r2SCAN with a full core hole predicts that an O atom (neighbours Ga at 1.86 Å (which has 4 O), Ga at 1.99 Å (4 O), In at 2.09 Å (6 O)) in In-Ga-O in the amorphous phase (In:Ga at. ratio 1:5) (defect-free, quenched sample 3, 1 eV broadening, energy scale calibrated to ZnO's measured peak) (remark: such values missed their lab check; a learned potential made the glass) has an onset of the O K-edge absorption (where the cross-section reaches 0.25 Mb) of 532.00 eV, a centroid of the O K-edge absorption (over 528 to 548 eV) of 538.49 eV, a peak energy of the O K-edge absorption (1st of 3 peaks) of 533.8 eV, a peak energy of the O K-edge absorption (2nd of 3 peaks) of 539.0 eV and a peak energy of the O K-edge absorption (3rd of 3 peaks) of 541.3 eV.